Computed values

When Cd2ZnSe2Te (space group Immm) is calculated with PBEsol, the ΔHf is -0.35 eV/atom.